{"compound": "InGeSe3", "space_group": "P-31m", "system": "(10-12) surface, ending in Se over Se, InGe, Se and Se", "method": "r2SCAN+rVV10", "surface energy [J/m²]": 0.35}
{"compound": "LiScO2", "space_group": "I41/amd", "system": "Mg on Li's site", "method": "r2SCAN with HSE06 band edges", "remark": "further charges may be stable", "zero phonon line (hole capture at charge 0) [eV]": 5.27, "relaxation energy (hole capture at charge 0) [eV]": 0.92, "mean phonon energy (hole capture at charge 0) [meV]": 66, "lower bound on the Huang Rhys factor (hole capture at charge 0)": 13.8, "classical barrier to nonradiative capture (hole capture at charge 0) [eV]": 5.15, "emission peak if radiative (hole capture at charge 0) [eV]": 4.35}
{"compound": "BaAg2Sn2", "space_group": "I4/mmm, tetragonal", "system": "Vac_Ba^0 center, Ba-rich regime", "method": "r²SCAN", "unrelaxed formation energy [eV]": 4.01, "change of net moment [μB]": 0.0}
{"compound": "Hf4C3N", "space_group": "R-3m", "system": "(01-18) surface, ending in Hf4C3N over Hf4C3N", "method": "r²SCAN", "surface energy [J/m²]": 1.81}
{"compound": "C11b Ti2Pd", "system": "Ti vacancy (Vac_Ti) diffusion, path: the easiest", "method": "r2SCAN on a learned potential's paths", "migration barrier [eV]": 0.66}
{"compound": "BeAl2SiN4", "space_group": "I-42m, tetragonal", "system": "P_Si center", "method": "HSE", "transition level above valence band (+1/0) [eV]": 4.62, "transition level below conduction band (+1/0) [eV]": 0.07}
{"compound": "Sr2CoWO6", "space_group": "P-1", "system": "(01-2) surface, ending in O over O, from the bulk band edges", "method": "r2SCAN+U", "ionization potential [eV]": 5.88}
{"compound": "(105) Ba3In2O5F2 surface", "space_group": "I4/mmm, tetragonal", "system": "top layer a half-occupied layer of BaIn2O2, then Ba, from the bulk band edges", "method": "HSE", "ionization potential [eV]": 3.87}
{"compound": "RuSiGe (Ge fraction 0.375)", "space_group": "P213, cubic", "system": "chemically disordered alloy", "method": "r²SCAN", "volume [Å³ per atom]": 13.5}
{"compound": "HfZrO4 (HZO)", "space_group": "Pc, monoclinic", "system": "Ga_Hf–Ga_Hf, chemically ordered alloy", "method": "PBE0", "remark": "the host may rearrange around Ga_Hf–Ga_Hf(0)", "binding energy (positive if they attract) (Ga_Hf(0) + Ga_Hf(0) → Ga_Hf–Ga_Hf(0)) [eV]": 1.63}
{"compound": "GaAlO3", "space_group": "R32, rhombohedral", "system": "Cr_Ga center", "method": "r2SCAN with HSE06 band edges", "remark": "further charges may be stable", "emission width at 300 K (electron capture at charge +1) [eV]": 0.74}
{"compound": "zincblende GeSi", "space_group": "F-43m, cubic", "system": "Vac_Si center, optimal growth conditions for forming the defect", "method": "r2SCAN with HSE06 band edges", "formation energy with Fermi level in mid gap [eV]": 2.93}
{"compound": "(001) Li4UO5 surface", "space_group": "I4/m, tetragonal", "system": "top layer Li4UO5, then Li4UO5", "method": "r²SCAN", "outer atoms move out from slab middle (Li) [Å]": -0.16, "outer atoms move out from slab middle (U) [Å]": 0.03}
{"compound": "(001) BaMoOF4 surface", "space_group": "Pbcm, orthorhombic", "system": "top layer F, then BaMoF2, from the bulk band edges", "method": "HSE", "electron affinity [eV]": 4.03}
{"compound": "Ta2O5", "space_group": "Pmmn", "system": "(100) surface, ending in Ta2O5 over Ta2O5, from the bulk band edges", "method": "r²SCAN", "electron affinity [eV]": 4.09, "experiment": "Ta2O5 (phase not stated): electron affinity 3.3 eV"}
{"compound": "(010) thortveitite-type indium disilicate surface", "system": "top layer In, then 2 O", "method": "r²SCAN", "filled surface states above valence top [eV]": 0.42, "empty surface states below conduction bottom [eV]": 0.27, "tensile surface stress averaged over directions [N/m]": 1.4}